Simulation summary

1. amorphous multicomponent oxide with In, Ga and Zn cations in a mole ratio of 2:3:1, Ga atom (bonded to 4 O; 3.75 Å from the defect) at interstitial H (charge -1; as H on metal; nearest metals In at 1.7 Å, In at 3.0 Å, Ga at 3.1 Å, Ga at 3.3 Å and Ga at 3.6 Å): LAK on r2SCAN geometries (remark: such values missed their lab check; a learned potential made the glass; usually not the lowest form at this charge) ⁷¹Ga C_Q 21.8 MHz
2. unpassivated germanium (100) in the p(2×2) tilted-dimer structure, C atom (bonded to O and Co; one of 5 alike) of intact adsorbed dicobalt hexacarbonyl tert-butylacetylene, coverage 0.78 per nm²: PBEsol ΔSCF on r2SCAN+rVV10 geometries (remark: not checked against measurements; partly dissociated, with a bond stretched by over 18%; less sure, as electrons probably drifted into a level that the hole pulls down) core-level C 1s binding-energy shift (relative to C bonded to O and Co in gaseous CCTBA, a mean over 6 such atoms) -1.32 eV
3. amorphous Ga-Zn mixed oxide with a molar Ga-to-Zn ratio of 2:1, O atom (neighbours Ga at 1.84 Å (which has 4 O), Ga at 1.95 Å (3 O), Zn at 2.03 Å (4 O), Zn at 2.38 Å (5 O); 3.26 Å from the defect) at an O vacancy (charge 0; the missing O was bonded to 2 Ga and 1 Zn; nearest metals Ga at 1.5 Å, Ga at 1.5 Å, Zn at 2.3 Å, Ga at 2.9 Å and Ga at 3.3 Å): LAK on r2SCAN geometries (remark: such values missed their lab check; a learned potential made the glass) oxygen-17 quadrupolar coupling C_Q -3.46 MHz, electric-field-gradient (EFG) asymmetry η 0.80
4. amorphous In-Zn mixed oxide with a molar In-to-Zn ratio of 1:5, Zn atom (bonded to 4 O; 3.84 Å from the defect) at interstitial H (charge -1; as a hydroxyl; nearest metals Zn at 2.4 Å, Zn at 2.6 Å, Zn at 2.7 Å, Zn at 2.9 Å and Zn at 3.0 Å): r2SCAN (remark: such values missed their lab check; a learned potential made the glass; it may ionize in a larger cell; metals trap two of the electrons, and in HSE06 such forms are almost never as stable as charge +1) C_Q (e²qQ/h) of ⁶⁷Zn -21.1 MHz, electric-field-gradient (EFG) asymmetry η 0.87
5. pristine tungsten (100) surface, one impact of a neutral 25 eV He atom, incident along the normal, on a line that passes 1.16 Å from W at the top and 1.63 Å from W at the top, slab at 0 K, at the moment of the greatest force on the projectile: r2SCAN+rVV10 on r2SCAN geometries (remark: not checked against measurements; one trajectory, not a mean) E_pot relative to the resting slab plus the isolated projectile 22.15 eV
6. amorphous SiO2 with 1.4 free OH per nm², ligand transfer O* + POCl3 → O-POCl2* + Cl*, which hands Cl to a top Si atom (originally bonded to 4 O), 1.45 nm² cell: r2SCAN+rVV10 (remark: one patch of a glass that a learned potential made; the site is in a strained three-membered ring; the surface is metastable, as it has a lower form) net Bader charge on the reacting Si atom at the saddle point 3.25 e, net Bader charge on the reacting O atom at the saddle point -1.58 e, net Bader charge on the reacting P atom at the saddle point 3.02 e, net Bader charge on the reacting Cl atom at the saddle point -0.53 e
7. HfZrO4 (Pc, #7), C_O-Mg_Hf complex, polar orthorhombic phase, Hf and Zr in alternate (001) planes, charge +1, spin 1/2, on the O site with 2 Hf and 1 Zr at a mean 2.11 Å, about C1 symmetry, nucleus: O with 2 Zr at 2.10 to 2.30 Å and 2 Hf at 2.13 to 2.20 Å, 2.61 Å from the atom with the most spin: PBEsol on HSE06 geometries (remark: this charge is never the stable one) isotropic ¹⁷O hyperfine constant A_iso -9.87 MHz, anisotropic part b of the ¹⁷O hyperfine interaction (A∥ = a_iso + 2b) -3.52 MHz, e²qQ/h for ¹⁷O -1.16 MHz, ∫(ρ↑ − ρ↓) dV over the atom's Voronoi cell 0.028 electrons
8. interstitial H near the interface of HfO2 on Ga-terminated GaAs(001), 0.1 Å into the amorphous HfO2 from interface 2, the lower cation-terminated (001) face of GaAs against HfO2, bonded to 1 O at charge +1, bonded to 1 Ga + 1 Hf at charge -1, Fermi level at the VBM of GaAs, against H2 molecules: HISS (remark: one site in one model; not checked against measurements) formation energy for a defect charge of +1 -0.45 eV, formation energy for a defect charge of -1 2.03 eV
9. hydroxyl-terminated wurtzite ZnO(0001) with bridging OH at a surface density of 5.6 nm⁻², C atom (in C6H15InN; bonded to 2 H, C and In) of the adsorbed product of the step O-H* + InMe2(dmp) → O-InMe(dmp)* + CH4 (dmp = 3-dimethylaminopropyl), coverage 0.92 per nm²: r2SCAN on r2SCAN+rVV10 geometries (remark: the slab has an unscreened polarization field; the product may have lower forms) C Bader charge (ground state) -0.36 e, final-state partial charge on C from Bader analysis, including the charge of the core hole -1.13 e, Bader electrons gained by the adsorbate upon core-hole creation (overestimates the charge transfer) 0.17
10. HO2⁻ oxidation of the Si-Si bond in SiH3-SiH3, a cluster model of silicon, in water, 1 further explicit water, etchant at 1 mol/L, multistep oxidation: ωB97M-V/SMD//B3LYP-D4 (remark: this method missed its lab check; the change with temperature is unreliable; with so few waters the barrier may be far off) effective activation Gibbs energy at 80 °C (maximum rise above the lowest preceding minimum, reactants included) 45.5 kJ/mol, log10 of the pseudo-first-order Eyring rate constant per bond in s⁻¹ at 80 °C and 1 mol/L etchant 6.1
11. Al2O3-on-GaN heterostructure with (0001) substrate orientation, Ga atom (bonded to 3 N at 1.88 to 1.89 Å; 2.4 Å from the defect's centre; 1.2 Å into the GaN from the interface at the Ga face (0001) of GaN) at an O vacancy (charge +2; 1.1 Å into the amorphous Al2O3 from the interface at the Ga face (0001) of GaN) in a stack: HSE06 ΔSCF (remark: atoms' shifts narrowly missed their lab check; one small model of the interface; the glass has partly ordered; includes a wider rearrangement of the stack) Ga 2p core-level shift relative to the mean binding energy inside defect-free GaN 1.56 eV
12. N DB with three Ga back bonds near the Si3N4/GaN interfaces on the polar faces, 0.8 Å into the GaN from interface 2, the N face, (000-1), of GaN against Si3N4, total charge 0, reaction: N• + H2 → N-H + H: HISS (remark: one path at one site in one model; not checked against measurements) reaction energy at infinite separation of reactants and products -0.38 eV
13. Al3Sc (Pm-3m), L12 structure, under a constant hydrostatic pressure of 4 GPa, in tension along [100], other stresses relaxed, stress and strain counted from the hydrostatic state: PBEsol (remark: past the first instability in r2SCAN) tensile stress (true) at 45% extension 21.9 GPa, tensile stress (true) at 47.5% extension 21.9 GPa, tensile stress (true) at 50% extension 21.7 GPa, tensile stress (true) at 52.5% extension 21.5 GPa
14. a single Ni adatom on monolayer 1T-SnS2: PBEsol (remark: the same calculation in r2SCAN+rVV10 missed its lab check on barriers) adatom migration barrier for hopping in the most favourable direction 1.448 eV
15. AlN(10-10), with one NH2 on each top Al and one H on each top N, reaction N-AlCl2* + NH3 + NH3 → N-AlCl(NH2)* + NH3·HCl (co-reactant's ligand exchange; following N-H* + AlCl3 → N-AlCl2* + HCl; the grafted Al is bonded to one N and two NH2 of the surface), 0.93 nm² cell: transition-state theory on r2SCAN+rVV10 (remark: this method missed its lab check on barriers; the products lie above the transition state) log10 surface reaction rate constant (s⁻¹, from the adsorbed state, 100 °C) 1.1, log10 surface reaction rate constant (s⁻¹, from the adsorbed state, 200 °C) 3.7, log10 surface reaction rate constant (s⁻¹, from the adsorbed state, 300 °C) 5.4, log10 surface reaction rate constant (s⁻¹, from the adsorbed state, 400 °C) 6.5
16. cubic BN (F-43m) with Ge on 6.25% of the B sites (5.3×10²¹ cm⁻³), periodic array of neutral dopants, at the undoped r2SCAN lattice, no spin-orbit coupling: r2SCAN (remark: not checked against measurements) E_F − E_C (undoped host with the same number of electrons in jellium) 1.132 eV
17. amorphous Ga-Zn oxide (Ga:Zn = 1:1), O atom (bonded to 2 Ga and 2 Zn; 3.65 Å from the defect) at interstitial H (charge -1; as a hydroxyl; nearest metals Zn at 2.4 Å, Ga at 2.5 Å, Ga at 2.6 Å, Zn at 2.7 Å and Ga at 3.0 Å): LAK on r2SCAN geometries (remark: such values missed their lab check; a learned potential made the glass; metals trap two of the electrons; includes a lasting rearrangement of the glass) oxygen-17 quadrupolar coupling C_Q 2.03 MHz
18. amorphous SiO2 with an orthorhombic Hf0.5Zr0.5O2(100) overlayer, O atom (bonded to 1 Si at 1.62 Å, 1 Zr at 2.17 Å and 1 Hf at 2.45 Å; 2.9 Å from the defect's centre; 0.2 Å into the amorphous SiO2 from the interface) at an O vacancy with added Cl (charge +1; 0.6 Å into the orthorhombic Hf0.5Zr0.5O2 from the interface) in a stack: HSE06 ΔSCF (remark: atoms' shifts narrowly missed their lab check; one small model of the interface; the alloy is an ordered stand-in; includes this model's interface dipole) O 1s core-level binding energy shift, referenced to the mean line inside orthorhombic Hf0.5Zr0.5O2 without the defect 0.82 eV
19. amorphous Ga-Zn mixed oxide with a molar Ga-to-Zn ratio of 1:2, O atom (neighbours Zn at 1.94 Å (which has 4 O), Ga at 1.95 Å (4 O), Zn at 1.99 Å (4 O), Zn at 2.06 Å (5 O); 3.65 Å from the defect) at interstitial H (charge -1; as H on metal; nearest metals Zn at 1.7 Å, Ga at 1.7 Å, Ga at 2.7 Å, Zn at 2.8 Å and Zn at 3.1 Å): HSE06 ΔSCF on r2SCAN geometries (remark: not checked against measurements; a learned potential made the glass; usually not the lowest form at this charge; without the cell's charged background, about 0.2 eV higher per unit of positive charge) O 1s core-level binding energy shift relative to the O average in the defect-free film -0.34 eV
20. InAl3As4 (P-43m, #215), Er_Al, an ordered alloy, with the pure elements as reservoirs: r2SCAN with HSE06 band edges (remark: the guest's 4f shell is frozen; not checked against measurements) defect formation enthalpy with the Fermi energy at midgap -0.50 eV, lowest-formation-energy charge state at midgap 0.00 e
21. β-Si3N4, P_Si-O_i complex, net spin 0 μB at charge +1 and 1 μB at charge 0, in a metastable form at charge 0: DD-r2SCAN (remark: the pair isn't bound at some charges; such values missed their lab check) emission FWHM at 0 K for hole capture in charge state 0 0.83 eV
22. H-terminated Si(100)-(2×1) (one H per dimer atom), etch step (*Si)SiBr3 + Br2(g) → *SiBr + SiBr4(g) (Br2 breaking the last Si-Si back bond; once the site has reacted with 2 HBr), 1.18 nm² cell: r2SCAN+rVV10 (remark: may include the relief of strain in an etched pit) ZPVE term in ΔE_r (sep. reactants → sep. products) 0.02 eV
23. rhenium substituting for molybdenum next to one hydrogen adatom in free-standing monolayer 2H-MoTe2: HSE06 (remark: the same atoms are lower as another defect; a charge is only barely stable; such values missed their lab check) (2+/1+) double donor level above the valence band 0.11 eV, (2+/1+) double donor level below the conduction band 1.46 eV, vacuum-aligned ε(+2/+1) -5.11 eV
24. aqueous oxidation of the Si-Si bond of SiH(OSiH3)2-SiH3 (a cluster model of silicon's native oxide) by H2SO5, 3 further explicit waters, etchant at 1 mol/L, its parts already together, one-step oxidation: ωB97M-V/SMD//B3LYP-D4 (remark: this method missed its lab check) free energy of the pre-reaction complex with respect to the isolated reactants at 25 °C 29.6 kJ/mol, Gibbs energy of the transition state relative to the separated reactants (2 Si-O bonds form, Si-Si breaks, O-O breaks and 2 H transfers, 25 °C) 96.5 kJ/mol, product-complex free energy at 25 °C, referenced to the free reactants -526.3 kJ/mol